Computed values

1. TiTaGe2Si2 (C2, monoclinic): DFT (PBE) formation energy -0.4 eV/atom